First-principles data

When Al7P4Sb3 (R3) is calculated with PET-OMat-S (machine-learned potential) (remark: without LO-TO splitting), the highest zone-center phonon frequency is 407 cm⁻¹.